DFT results

| compound | symmetry | system | functional | remark | result | measured |
|---|---|---|---|---|---|---|
| Co | Fm-3m | - | RPBE | - | Debye characteristic temperature from elastic data 487.1 K | Debye temperature = 410 K (cubic) |
| ReTe2 | - | sheet, on the lattice of WTe2 | PBE | - | density of states within about 0.2 eV of the Fermi energy 0.814 states/eV per atom; spin polarization near the Fermi level 65.16 %; largest on-site spin moment 0.838 μ_B | - |
| Mg3SSe2 | P-6m2 | - | LDA | doubtful: it includes the strain energy of another functional's geometry | formation enthalpy -1.29 eV/atom | - |
| CoPt₂Fe | #47 | - | PBE | - | magnetic moment 1.41 μB/atom | - |
| Ga2InNSb2 | P3m1 | - | PET-OMat-S (machine-learned potential) | - | lowest optical phonon frequency at Γ (imaginary shown as negative) 25.52 cm⁻¹ | - |
| AlB₂Sb₃ | #63 | - | LDA | doubtful: it includes the strain energy of another functional's geometry | formation enthalpy 0.82 eV/atom | - |
| TiVC₂ | #123 | - | PET-OMAD-S (machine-learned potential) | - | formation enthalpy -0.74 eV/atom | - |
| wurtzite GaN | P63mc | -1.5% biaxial strain in the (0001) plane | Tersoff (force field) | - | lowest optical phonon frequency at Γ (imaginary shown as negative) 155.1 cm⁻¹ | - |
| YSn₃ | #225 | - | rev-vdW-DF2 | - | V/N 28.8 Å3/atom | - |
| FeCo₇ | #35 | [010] axis strained uniaxially by -2% | PBE | - | magnetic moment 1.69 μB/atom | - |
| Sn₂S₃Se | #156 | under an applied pressure of 1 GPa | PBE+D3(BJ) | doubtful | ε(0) 17.2 | - |
| Sr2ZrTiO6 | I4/m | at 6 GPa | CHGNet 0.3.0 (machine-learned potential) | - | V/N 12.8 Å3/atom | - |
| TaNbN2 | Pc | - | MACE-MPA-0 (machine-learned potential) | - | formation enthalpy -0.99 eV/atom | - |
| VTiCN | #160 | [11̄00] axis strained uniaxially by -1% | PBEsol | - | average strain perpendicular to the loading direction 0.245 % | - |
| NaMn₄SbO₇ | #36 | - | PBE+U | - | formation enthalpy -1.95 eV/atom | - |
| FeZn₃Ni₃Ge | #99 | - | MACE-MPA-0 (machine-learned potential) | - | formation enthalpy -0.10 eV/atom | - |